Task: estimate the rev-vdW-DF2 result for HfTaS2Se2 (P-6m2).
Answer: ρ_calc 7.344 g/cm^3, average nearest-neighbor distance 2.582 angstrom, length of lattice vector a 3.471 angstrom, c lattice constant 12.60 angstrom and average of the 6 shortest interatomic distances from the Hf site 2.648 angstrom

Q: What does r2SCAN give for TiZnCS (R3m) (remark: doubtful)?
A: The average electron effective mass is 1.90 mₑ.

Q: What does PBEsol+U give for ZnLaSrSbO6 (F-43m)?
A: The average electron effective mass is 0.28 mₑ.

Q: What does PBE give for Ga5AlN6 (gallium aluminum nitride) (P31m) (+1.5% biaxial strain in the (0001) plane)?
A: The relative change in the (0001) interplanar spacing is -0.683 %.

Q: What does MACE-MPA-0 (machine-learned potential) give for PtPdSi (platinum palladium silicide) (I-4m2) (remark: doubtful)?
A: The formation enthalpy is -0.70 eV per atom.

Q: What does PET-OMAD-S (machine-learned potential) give for InBSb2 (P-4m2) (-2% biaxial strain in the (001) plane)?
A: The strain energy Es is 4.640 meV per atom and the average in-plane stress (tensile positive) is -1.538 GPa.

Q: What does PBE give for epsilon-titanium dihydride?
A: The second-order elastic constant C33 is 160.0 GPa, the second-order elastic constant C44 is 16.53 GPa, the polycrystalline Poisson's ratio ν (Hill average) is 0.427, the isotropic aggregate VP is 6.634 km/s, the vt (polycrystal) is 2.366 km/s and the Debye characteristic temperature from elastic data is 414.7 K.

Q: What does HSE06@PBE give for Na3Ag2Cl5 (sodium silver chloride) (C2/m) (+1.5% uniaxial strain along [001])?
A: The theoretical bandgap energy is 3.98 eV.

Experimentally, ZnCl2 (distorted CdI2 type) has a bulk modulus of 45 GPa (high-pressure form).
Q: What does rev-vdW-DF2 give for zinc dichloride (R-3m)?
A: The compression modulus is 27 GPa.

Task: estimate the PBE result for Fe2Co21B6 (iron cobalt boride) (Fm-3m).
Answer: magnetic moment per atom 1.01 μB/atom

Task: estimate the LDA result for Ta2Na2O3S3 (R3) (remark: doubtful: it includes the strain energy of another functional's geometry).
Answer: formation enthalpy -1.83 eV per atom

Task: estimate the MS2 result for intermetallic NiCuAl (P3m1) (+3.6% biaxial strain in the (10-10) plane) (remark: doubtful: it includes the strain energy of another functional's geometry).
Answer: strain energy Es 21.34 meV per atom

Q: What does PBE give for ordered PbGeSe1.5Te1.5 (Cm)?
A: The DOS within ~0.2 eV of EF is 0.523 states/eV per atom.

Task: estimate the LDA result for VSn2S6 (vanadium tin sulfide) (P-3m1) (-2% uniaxial strain along [11-20]).
Answer: magnetic moment per atom 0.11 μB/atom

Task: estimate the PBE+D3(BJ) result for BiSbTe3 (R3m).
Answer: mean atomic volume 32.5 Å³/atom

Task: estimate the PBEsol result for HfCoPt2Si4 (Pm).
Answer: mean radius of the first coordination shell around the platinum site 2.715 angstrom